Computed values

| Formula | Symmetry | System | measured | Functional | Result |
|---|---|---|---|---|---|
| silver aluminum sulfide (AgAlS2) | P-4m2 | - | - | PBEsol on HSE06 bands with spin–orbit coupling | one-third of the trace of the electron mobility tensor at 300 K 347.9 cm2/V·s; electron mobility (⊥ c, 300 K) 342.1 cm2/V·s; 300 K electron mobility along the crystallographic c-axis 359.4 cm2/V·s; one-third of the trace of the hole mobility tensor at 300 K 14.61 cm2/V·s; mobility of holes parallel to the basal plane at T = 300 K 11.25 cm2/V·s; μh,c (300 K) 21.34 cm2/V·s |
| SrCa3S4 | Cmmm | - | - | PBEsol on HSE06 bands with spin–orbit coupling | one-third of the trace of the electron mobility tensor at 300 K 62.03 cm2/V·s |
| tin monosulfide (SnS) | Pnma | -1.2% uniaxial strain parallel to [001] | SnS (Pnma): electron mobility = 8.3 cm²/(V s) (polycrystal, n-type, grain-boundary scattering present), hole mobility = 90 cm²/(V s) (single crystal, 1e+18 carriers per cm³, 300 K, p-type) | PBEsol on HSE06 bands with spin–orbit coupling | one-third of the trace of the electron mobility tensor at 300 K 228.4 cm2/V·s; μn (∥ stress, 300 K) 60.68 cm2/V·s; mean electron mobility transverse to the applied stress at 300 K 312.2 cm2/V·s; one-third of the trace of the hole mobility tensor at 300 K 327.2 cm2/V·s; hole mobility along the stress direction at 300 K 370.1 cm2/V·s; average hole mobility perpendicular to the stress at 300 K 305.7 cm2/V·s |
| Al2NP | Pmc2_1 | -4.5% uniaxial strain parallel to [010] | - | PBEsol on HSE06 bands with spin–orbit coupling | one-third of the trace of the electron mobility tensor at 300 K 796.5 cm2/V·s; μn (∥ stress, 300 K) 698.1 cm2/V·s; mean electron mobility transverse to the applied stress at 300 K 845.6 cm2/V·s; one-third of the trace of the hole mobility tensor at 300 K 100.5 cm2/V·s; hole mobility along the stress direction at 300 K 10.86 cm2/V·s; average hole mobility perpendicular to the stress at 300 K 145.3 cm2/V·s |
| K2Mg2PSb | P4mm | - | - | PBEsol on HSE06 bands with spin–orbit coupling | one-third of the trace of the electron mobility tensor at 300 K 176.8 cm2/V·s; electron mobility (⊥ c, 300 K) 183.1 cm2/V·s; 300 K electron mobility along the crystallographic c-axis 164.0 cm2/V·s; one-third of the trace of the hole mobility tensor at 300 K 29.16 cm2/V·s; mobility of holes parallel to the basal plane at T = 300 K 43.00 cm2/V·s; μh,c (300 K) 1.476 cm2/V·s |
| boron monoselenide (BSe) | R-3m | at 0.5 gigapascals | - | PBEsol on HSE06 bands with spin–orbit coupling | one-third of the trace of the electron mobility tensor at 300 K 490.1 cm2/V·s; electron mobility (⊥ c, 300 K) 527.8 cm2/V·s; 300 K electron mobility along the crystallographic c-axis 414.7 cm2/V·s; mobility of holes parallel to the basal plane at T = 300 K 228.2 cm2/V·s |
| WZn3N4 | I-42m | -2% (100) biaxial strain | - | PBEsol on HSE06 bands with spin–orbit coupling | one-third of the trace of the electron mobility tensor at 300 K 73.79 cm2/V·s; directionally averaged electron mobility in the plane of the applied strain at T = 300 K 58.47 cm2/V·s; electron mobility perpendicular to the strained plane at 300 K 104.4 cm2/V·s; one-third of the trace of the hole mobility tensor at 300 K 67.68 cm2/V·s; mean mobility of holes parallel to the strained plane at 300 K 74.19 cm2/V·s; hole drift mobility perpendicular to the plane of strain (T = 300 K) 54.66 cm2/V·s |
| CaBa2Sb2 | P-3m1 | - | - | PBEsol on HSE06 bands with spin–orbit coupling | one-third of the trace of the electron mobility tensor at 300 K 99.35 cm2/V·s; electron mobility (⊥ c, 300 K) 104.7 cm2/V·s; 300 K electron mobility along the crystallographic c-axis 88.63 cm2/V·s; one-third of the trace of the hole mobility tensor at 300 K 72.82 cm2/V·s; mobility of holes parallel to the basal plane at T = 300 K 32.06 cm2/V·s; μh,c (300 K) 154.3 cm2/V·s |
| CuPt-ordered In0.5Al0.5P | R3m | +1% uniaxial strain parallel to [0001] | In0.5Al0.5P (alloy, F-43m): electron mobility = 400 cm²/(V s) (1e+17 carriers per cm³, 300 K, n-type, Se-doped) | PBEsol on HSE06 bands with spin–orbit coupling | one-third of the trace of the electron mobility tensor at 300 K 326.4 cm2/V·s; μn (∥ stress, 300 K) 417.8 cm2/V·s; mean electron mobility transverse to the applied stress at 300 K 280.6 cm2/V·s; one-third of the trace of the hole mobility tensor at 300 K 167.9 cm2/V·s; average hole mobility perpendicular to the stress at 300 K 223.6 cm2/V·s |
| zinc-blende ZnS | F-43m | -2% biaxial strain in the (110) plane | unstrained ZnS (sphalerite, F-43m): electron mobility = 160 cm²/(V s) (Hall mobility, synthetic); unstrained ZnS (β, zincblende, F-43m): hole mobility = 10 cm²/(V s) | PBEsol on HSE06 bands with spin–orbit coupling | one-third of the trace of the electron mobility tensor at 300 K 466.3 cm2/V·s; directionally averaged electron mobility in the plane of the applied strain at T = 300 K 453.1 cm2/V·s; electron mobility perpendicular to the strained plane at 300 K 492.5 cm2/V·s; one-third of the trace of the hole mobility tensor at 300 K 65.57 cm2/V·s; mean mobility of holes parallel to the strained plane at 300 K 84.77 cm2/V·s; hole drift mobility perpendicular to the plane of strain (T = 300 K) 27.16 cm2/V·s |
| zinc-blende magnesium selenide | - | sheared by +3.6% between the [001] and [110] axes | - | PBEsol on HSE06 bands with spin–orbit coupling | one-third of the trace of the electron mobility tensor at 300 K 316.0 cm2/V·s; one-third of the trace of the hole mobility tensor at 300 K 25.46 cm2/V·s |
| sodium indate (NaInO2) | R3m | - | - | PBEsol on HSE06 bands with spin–orbit coupling | one-third of the trace of the electron mobility tensor at 300 K 141.1 cm2/V·s; electron mobility (⊥ c, 300 K) 149.2 cm2/V·s; 300 K electron mobility along the crystallographic c-axis 124.8 cm2/V·s |